{"formula": "Fe5PdPt4(110) surface", "sg": "P2/m", "case": "thickness t = 4.6 Å", "xc": "HSE12s", "density of states N(E) averaged over approximately E_F ± 0.2 eV [states/eV per atom]": 0.287, "spin polarization ratio near the Fermi energy [%]": -0.34, "maximum local spin moment [Bohr magnetons]": 3.600}
{"formula": "AlN", "sg": "F-43m", "case": "Ru incorporated on the Al sublattice (Ru_Al), 3.7% Ru-doped", "xc": "DFT-LDA", "remark": "doubtful: the moment doesn't fit the electron count, so bands are partly filled on this k-mesh", "total magnetic moment per cell [Bohr magnetons]": 0.847, "maximum local spin moment [Bohr magnetons]": 0.361}
{"formula": "Ag7Cu2", "sg": "P-1", "case": "(100) surface, 9.6 Å film", "xc": "HISS", "remark": "doubtful: a label or description may not fit the structure that was computed", "density of states N(E) averaged over approximately E_F ± 0.2 eV [states/eV per atom]": 0.281}
{"formula": "Cu2GeSeTe2(100) surface", "sg": "Imm2", "case": "thickness t = 8.5 Å", "xc": "HSE", "calculated band gap [eV]": 0.0}
{"formula": "CoFe2O9Sr3", "sg": "P-3m1", "case": "Ca incorporated on the Sr sublattice (Ca_Sr) (site 2 of 2), 1 out of 9", "xc": "HSE", "remark": "doubtful: it includes the strain energy of another functional's geometry", "energy of substitution [eV]": 0.1}
{"formula": "Cu4Ni3(001) surface", "sg": "C2/m", "case": "thickness t = 15.6 Å", "xc": "r²SCAN", "net spin moment [μB/atom]": 0.2}
{"formula": "Ag2O2Pd(110) surface", "sg": "C2/m", "case": "thickness t = 5.6 Å", "xc": "r²SCAN", "calculated minimum direct energy gap [eV]": 0.376}
{"formula": "La4RuIr", "sg": "Cmmm", "case": "(100) surface, 14.1 Å film", "xc": "r²SCAN", "average distance from each atom to its closest neighbor [Å]": 2.759, "film thickness (nucleus to nucleus) [Å]": 13.18, "shortest nearest-neighbor distance [Å]": 2.499}